First-principles data

Compound	Symmetry	Method	Result
V2WBr12	No. 12	r2SCAN+U+rVV10	mean Bader charge (V) 1.62 e; mean Bader charge (W) 2.12 e; mean Bader charge (Br) -0.45 e
RbPbInTe3	No. 63	r2SCAN+rVV10	mean Bader charge (Rb) 0.80 e; mean Bader charge (Pb) 0.78 e; mean Bader charge (In) 0.75 e; mean Bader charge (Te) -0.78 e